Within DFT (r2SCAN), Li₇NbO₆ (space group R3, rhombohedral) is found to have a bulk modulus of 102 GPa.
Within r2SCAN+rVV10, Ca₂Ir₂Si (space group C2/c, monoclinic) is found to have a bulk modulus of 109 GPa.
zinkosite (ZnSO₄) was studied in DFT (r2SCAN), where its bulk modulus equals 80 GPa.
FeCo₆ (space group R-3, rhombohedral) was studied in DFT (r2SCAN), where its bulk modulus equals 209 GPa.
Within DFT (r2SCAN), Ti₃GaC₄ (space group Pm-3m, cubic) is found to have a bulk modulus of 239 GPa.
Within r2SCAN+rVV10, ZnAuGaS₃ (space group P1, triclinic) is found to have a bulk modulus of 58 GPa.
GaSi₂O₆ (space group P-1, triclinic) was studied in r2SCAN+rVV10, where its bulk modulus equals 67 GPa.
Sm6OsO12 (space group R-3) was studied in DFT (r2SCAN), where its bulk modulus equals 148 GPa.
Within DFT (r2SCAN), In₂CS (space group I-42d, tetragonal) is found to have a bulk modulus of 87 GPa.
Within DFT (r2SCAN), MgTi₃N (space group Pm-3m, cubic) is found to have a bulk modulus of 149 GPa.
Within DFT (r2SCAN), Cs₂PdAg₂ (space group Immm, orthorhombic) is found to have a bulk modulus of 25 GPa.
Within DFT (r2SCAN), NpRu₂Si₂ (space group I4/mmm, tetragonal) is found to have a bulk modulus of 151 GPa.
Within DFT-PBEsol, Ni₃Be₂Si (space group P-3m1, trigonal) is found to have a bulk modulus of 207 GPa.
Zr5Zn4 (space group I4/mmm) was studied in DFT (r2SCAN), where its bulk modulus equals 111 GPa.
Y3SnC (space group Pm-3m) was studied in r2SCAN+rVV10, where its bulk modulus equals 89 GPa.
Ba₃Cd₂Bi₂Sb₂ (space group C2/m, monoclinic) was studied in r2SCAN+rVV10, where its bulk modulus equals 34 GPa.
TaBSe (space group Cmcm, orthorhombic) was studied in DFT (r2SCAN), where its bulk modulus equals 61 GPa.
Within r2SCAN+rVV10, CaCdSeS (space group P3m1, trigonal) is found to have a bulk modulus of 42 GPa.
Within DFT (r2SCAN), Ti₃Zn (space group Pm-3m, cubic) is found to have a bulk modulus of 108 GPa.
TiNb3C4 (space group Cmmm) was studied in DFT-PBEsol, where its bulk modulus equals 308 GPa.
Sc₃SbTe₃ (space group I4₁32, cubic) was studied in DFT (r2SCAN), where its bulk modulus equals 46 GPa.
Within DFT (r2SCAN), ScRu₄Sn₃ (space group Im-3m, cubic) is found to have a bulk modulus of 196 GPa.
Within r2SCAN+U, Zn₂Ni₁₁O₁₃ (space group Immm, orthorhombic) is found to have a bulk modulus of 209 GPa.
Within r2SCAN+U, α-Cu(IO₃)₂ is found to have a bulk modulus of 37 GPa.
SrCu₉Zn₂ (space group I4₁/amd, tetragonal) was studied in DFT-PBEsol, where its bulk modulus equals 113 GPa.
Within DFT (r2SCAN), LaMn₂P₂ (space group I4/mmm, tetragonal) is found to have a bulk modulus of 79 GPa.
PbSi₃Te₄ (space group R3m, rhombohedral) was studied in r2SCAN+rVV10, where its bulk modulus equals 32 GPa.
Fe₃GaSi₂ (space group P4/mmm, tetragonal) was studied in DFT (r2SCAN), where its bulk modulus equals 249 GPa.
La₃Rh₂Ge₃ (space group Cmcm, orthorhombic) was studied in DFT (r2SCAN), where its bulk modulus equals 78 GPa.
Within DFT (r2SCAN), Ti₅ON₄ (space group I4/m, tetragonal) is found to have a bulk modulus of 276 GPa.
Cd₄OS₃ (space group P-43m, cubic) was studied in DFT (r2SCAN), where its bulk modulus equals 69 GPa.
Cu2CdIn2Se5 (space group Cm) was studied in DFT (r2SCAN), where its bulk modulus equals 59 GPa.